Calculations on the initial uptake of HfCl4 with no inhibitor on bare Cu(111) versus amorphous InGaZnO4 with 6.9 OH per nm² (precursor at 10 Pa) with transition-state theory on optB88-vdW//r2SCAN+rVV10 (no better than guessing on published processes) (remark: r2SCAN+rVV10 missed its lab check on sticking probabilities; first steps on ideal surfaces, not a film's selectivity; one patch of a glass that a learned potential made; the limits are for a further step that takes 1 s or no time; the slab has a lower form; this approach missed its lab check on selectivity; uptake on InGaZnO4 may be too high) yield a lower bound on the orders of magnitude by which uptake is faster on Cu(111) than on InGaZnO4 at 150 °C of -8.1, a lower bound on the orders of magnitude by which uptake is faster on Cu(111) than on InGaZnO4 at 250 °C of -9.6, a lower bound on the orders of magnitude by which uptake is faster on Cu(111) than on InGaZnO4 at 350 °C of -10.6, an upper estimate of log10 of the uptake rate on Cu(111) relative to InGaZnO4 at 150 °C of 0.0, an upper estimate of log10 of the uptake rate on Cu(111) relative to InGaZnO4 at 250 °C of 0.0 and an upper estimate of log10 of the uptake rate on Cu(111) relative to InGaZnO4 at 350 °C of 0.0.